DFT results

Formula; Space group; Theory; Shear modulus G [GPa]; Young's modulus E [GPa]
SrMg11Pd; C2/m, no. 12; DFT-r2SCAN; 19; 49